When Si on Ga's site in beta-Ga2O3 in C2/m (tetrahedral Ga site, charge +1, no free-carrier scattering, averaged over directions) is calculated with HSE06 (partly with r2SCAN force constants) + T-matrix and Boltzmann transport (remark: the same calculation in r2SCAN missed its lab check on dopants that give free carriers; the defect's scattering is probably a little low), the defect concentration nd that lowers κL by 10% at 300 K is 9.3e+19 cm^-3.

When the reaction CoCp2 → CoC5H5* + C5H5* (CoCp2 = bis(cyclopentadienyl)cobalt) on bare Cu(111) (0.88 nm² cell, gas at 10 Pa) is calculated with transition-state theory on r2SCAN+rVV10 (remark: this method missed its lab check on sticking probabilities; a higher saddle may lie on the way; with estimated vibrations), the log10 of the net rate per site in s⁻¹ at 150 °C, for this reaction in the absence of competing ones is -5.4, the log10 of the net rate per site in s⁻¹ at 250 °C, for this reaction in the absence of competing ones is -4.6, the log10 of the net rate per site in s⁻¹ at 350 °C, for this reaction in the absence of competing ones is -4.0 and the log10 of the net rate per site in s⁻¹ at 450 °C, for this reaction in the absence of competing ones is -3.7.

When the dissociation of adsorbed CCOH into adsorbed CCO and H on Ru(10-11) is calculated with harmonic transition-state theory on rev-vdW-DF2 (remark: this method missed its lab check on barriers), the log10(k1/s⁻¹), forward step, T = 200 °C is 4.1, the log10(k1/s⁻¹), forward step, T = 300 °C is 5.6, the log10(k1/s⁻¹), forward step, T = 400 °C is 6.8 and the lg(k_rev/s⁻¹) at 300 °C, site-normalised, unit coverages is -1.6.

When the reaction of SnCl4 with N2H4 to form Sn(NH2NH)Cl3 and HCl in the gas phase is calculated with PW6B95-D3(BJ)//ωB97X-D3(BJ) (remark: the same calculation in ωB97M-V missed its lab check on activation energies; the saddle lies below the separated products), the H(TS) − H(separated reactants) at 298 K on the singlet (S = 0) surface is 53.5 kJ/mol.